Simulation summary

Calculations on a surface N atom (bonded to 2 Si, and to Si of the adsorbate; 0.2 Å below the adsorbate-free surface's top heavy atom) beside reacted SiMe3(NHSiMe3) (split into C5H16NSi2 (on N and Si) and CH3 (on Si)) on clean β-Si3N4(0001) surface (surface coverage 0.67 nm⁻²) with HSE06 ΔSCF on r2SCAN+rVV10 geometries (remark: its lab check passed, but had no case like this; the surface is metastable, as it has a lower form; other products may be lower) yield a N 1s binding energy (referenced to the vacuum level of the adsorbate-free surface, calibrated to one measured line) of 403.13 eV and a N 1s core-level shift with respect to the substrate line of 0.47 eV.

Calculations on a surface N atom (bonded to 2 Al, and to Ta of the adsorbate; 0.3 Å above the adsorbate-free surface's top heavy atom) beside reacted TaCl5 (split into Cl4Ta (on Al and N) and Cl (on Al)) on bare AlN (10-10) substrate (surface coverage 1.08 nm⁻²) with r2SCAN ΔSCF on r2SCAN+rVV10 geometries (remark: its lab check passed, but had no case like this; other products may be lower) yield a N 1s binding energy (referenced to the vacuum level of the adsorbate-free surface, calibrated to one measured line) of 401.73 eV, a N 1s core-level shift with respect to the substrate line of 0.62 eV, a N 1s BE shift from the substrate line (initial-state part only) of 1.06 eV and a N 1s core-level shift from the substrate line (final-state part only) of -0.44 eV.

With RPBE ΔSCF on r2SCAN+rVV10 geometries, we obtain for a surface N atom (bonded to 3 Ti, and to Al of the adsorbate; level with the adsorbate-free surface's top heavy atom) beside the adsorbed product of the step N-H* + AlCl3 → N-AlCl2* + HCl on TiN(111), with a full layer of NH in the places of the next N (coverage 1.08 per nm²) (remark: its lab check passed, but had no case like this; an idealized termination; the product may have lower forms) a N 1s core-level binding energy relative to E_F (calibrated against one experimental peak) of 395.97 eV and a N 1s core-level shift with respect to the substrate line of -1.25 eV.

With r2SCAN ΔSCF on r2SCAN+rVV10 geometries, we obtain for an N atom (bonded to C and N) of intact adsorbed 1,2,4-triazole on amorphous SiO2 with a surface fluorine density of 4.1 nm⁻² (surface coverage 0.69 nm⁻²) (remark: its lab check passed, but had no case like this; one small patch, and a learned potential made the glass; the surface is metastable, as it has a lower form) a N 1s binding energy (referenced to the vacuum level of the adsorbate-free surface, calibrated to one measured line) of 406.73 eV.

With PBEsol ΔSCF on r2SCAN+rVV10 geometries, we obtain for an N atom (bonded to 2 C and Hf, and to Hf of the surface; one of 2 alike) of intact adsorbed Hf(NMe2)4 on amorphous HfO2 with a surface fluorine density of 6.7 nm⁻² (surface coverage 0.84 nm⁻²) (remark: its lab check passed, but had no case like this; one small patch, and a learned potential made the glass; the surface is metastable, as it has a lower form) a N 1s binding energy (referenced to the vacuum level of the adsorbate-free surface, calibrated to one measured line) of 404.22 eV.